DFT results

According to HSE06 with spin–orbit coupling, valence-band holes in Mg(BF4)F (C2/c, no. 15) (remark: The holes are so heavy that they may hop rather than move in bands, which the calculation assumes) has a maximum power factor per unit relaxation time (PF/τ) at room temperature of 3.7 ×10¹⁰ W/(m K² s), a maximum power factor per unit relaxation time (PF/τ) at 600 K of 2.9 ×10¹⁰ W/(m K² s) and a maximum power factor per unit relaxation time (PF/τ) at 900 K of 2.3 ×10¹⁰ W/(m K² s).